DFT results

[rev-vdW-DF2] the reaction Mo(CO)2(NO)* → Mo(CO)(NO)* + CO* on Mo(111) (remark: this method missed its lab check; further bonds break past the saddle): barrier height from the adsorbed reactant to the transition state = 0.06 eV
[RPBE//rev-vdW-DF2] CH2CCC* → CH2C* + C2* on Ru(10-15): barrier height from the adsorbed reactant to the transition state = 1.21 eV